ThCu2P2 (thorium copper phosphide) [P-3m1] | SevenNet-l3i5 (machine-learned potential) | formation energy: -0.78 eV/atom
Cu3Zn [Pm-3m], Ni substituting for Cu, 1 in 24 | BEEF-vdW | density of states within about 0.4 eV of the Fermi level: 0.296 states/eV per atom
intermetallic YRhZn4 [F-43m], La at the Y position, 1 in 4 | PET-OMat-S (machine-learned potential) | substitution energy: 0.73 eV
intermetallic Sr2Pd2Ga, (100) slab, about 10 Å thick (on the ordered crystal's own axes) | HSE06 | work function: 2.72 eV
intermetallic Sr3Au2Ga4 (010) surface [C2/m], 4.5 Å film | MACE-MPA-0 (machine-learned potential) | surface energy: 0.70 J/m2
intermetallic Ta4Cu3 [P6/mmm] | r²SCAN | volume: 15.1 Å³/atom
Hf2NbB6 [P6/mmm] | PET-MAD-S 1.6 (machine-learned potential) | bulk modulus: 212 GPa
ordered In0.875Ga0.125Te0.25Se0.75 [Pm], neutral Se-site vacancy (site 3 of 6), 32-atom cell, from the pure elements | MACE-MPA-0+D3(BJ) (machine-learned potential) | formation energy: 2.49 eV
LaPtAuSi2 (lanthanum platinum gold silicide), (100) slab, about 11 Å thick (on the ordered crystal's own axes) | PBEsol | work function: 4.17 eV
MnRhTe (manganese rhodium telluride) [F-43m], (110) slab, 6.4 Å film | r²SCAN+SOC | net magnetic moment: 1.35 μB/atom
intermetallic Ti3MoAl2 [P-3m1], neutral Ti-on-Mo antisite defect, 54-atom cell | HSE06 | density of states within about 0.4 eV of the Fermi level: 0.395 states/eV per atom
ZrIr2 [I41/amd], (001) surface, 18.5 Å film | PBEsol | work function: 4.66 eV
In4Ga3P3As4 [Cm], neutral P-on-Ga antisite defect (site 1 of 3), 42-atom cell | r²SCAN | net spin moment of the cell: 0.000 μB | largest spin moment on one atom: 0.000 μB
ZrMn6Ge6 (zirconium manganese germanide) [P6/mmm], Ga at the Ge position (site 2 of 3), 5.56% Ga | PBEsol | lattice constant a: 5.042 Å | lattice constant c: 8.027 Å | mean distance from the doped site to its 6 nearest neighbours: 2.506 Å | change in volume per atom: -0.008 %
intermetallic Au4Al (001) surface [P213], 13.8 Å film | PBEsol | work function: 4.85 eV
Cd3Zn3S4Te2 [Cm], neutral Te-site vacancy (next to 1 Cd and 3 Zn), 36-atom cell, from the pure elements | PBEsol | formation energy: 1.93 eV